According to GGA-PBEsol, beta-UCdO4 (+0.8% uniaxial strain along [001]) has an elastic strain energy of 0.699 meV per atom and a uniaxial stress σ (positive in tension) of 2.049 GPa.

At the r²SCAN level, rhombohedral LaY2B6 in R-3m, No. 166 (+2% biaxial strain in the (0001) plane) (remark: doubtful) shows an elastic strain energy of 4.031 meV per atom.

According to r²SCAN, tetragonal Ca2Pd3AgGa4 in P-4m2, No. 115 (-1% biaxial strain in the (001) plane) (remark: doubtful) has an elastic strain energy of 0.687 meV per atom.

At the GGA-PBEsol level, keatite (SiO2) in P43212 (-1.5% uniaxial strain along [110]) shows an elastic strain energy of 0.679 meV per atom and a uniaxial stress σ (positive in tension) of -0.998 GPa.

According to CHGNet 0.3.0 (machine-learned potential), tetragonal LuGa2Al2 in I4/mmm, No. 139 (+2% biaxial strain in the (001) plane, other dimensions held) has an elastic strain energy of 6.440 meV per atom and a mean in-plane stress (negative in compression) of 2.742 GPa.

At the r²SCAN level, monoclinic Ga4NP2As in Cm, No. 8 (-3% uniaxial strain along [001]) shows an elastic strain energy of 8.098 meV per atom and a uniaxial stress σ (positive in tension) of -4.652 GPa.

According to HSE, triclinic Fe3AlInSi3 in P-1, No. 2 (+2% biaxial strain in the (001) plane, other dimensions held) (remark: doubtful: two programs disagree under PBEsol) has an elastic strain energy of 12.64 meV per atom.

According to SevenNet-0 (machine-learned potential), VWZn in P3m1 (-1% biaxial strain in the (11-20) plane) has an elastic strain energy of 2.918 meV per atom and a mean in-plane stress (negative in compression) of -3.337 GPa.

At the AM05 level, tetragonal RuAl2 in I4/mmm, No. 139 (+2% uniaxial strain along [110]) shows an elastic strain energy of 5.116 meV per atom and a uniaxial stress σ (positive in tension) of 5.974 GPa.

According to PET-OMat-S (machine-learned potential), tetragonal Ce2PdIn8 in P4/mmm, No. 123 (+3% uniaxial strain along [100]) has an elastic strain energy of 5.658 meV per atom and a uniaxial stress σ (positive in tension) of 2.354 GPa.

At the PET-MAD-S 1.6 (machine-learned potential) level, tetragonal PtCu3 in P4/nmm, No. 129 (-2.4% biaxial strain in the (001) plane) shows an elastic strain energy of 5.881 meV per atom and a mean in-plane stress (negative in compression) of -3.440 GPa.

According to PET-OMat-S (machine-learned potential), orthorhombic ordered Mg0.5Cd0.5Se in Amm2, No. 38 (-0.5% biaxial strain in the (100) plane) has an elastic strain energy of 0.151 meV per atom and a mean in-plane stress (negative in compression) of -0.162 GPa.

According to PET-OMAD-S (machine-learned potential), tetragonal Cs2GeCl5Br in I4mm, No. 107 (+3% uniaxial strain along [001], other dimensions held) has an elastic strain energy of 1.233 meV per atom and a uniaxial stress σ (positive in tension) of 0.437 GPa.

According to GGA-PBEsol, orthorhombic MoIrCo5Al in Amm2, No. 38 (-1.5% biaxial strain in the (100) plane, other dimensions held) has an elastic strain energy of 11.13 meV per atom and a mean in-plane stress (negative in compression) of -10.44 GPa.

At the GFN1-xTB (tight binding) level, monoclinic InGa5P2As4 in Pm, No. 6 (-1.2% biaxial strain in the (001) plane) shows an elastic strain energy of 2.811 meV per atom and a mean in-plane stress (negative in compression) of -1.614 GPa.

At the r²SCAN level, scheelite-type BaWO4 in I41/a (-2.25% biaxial strain in the (001) plane, other dimensions held) shows an elastic strain energy of 10.12 meV per atom and a mean in-plane stress (negative in compression) of -4.088 GPa.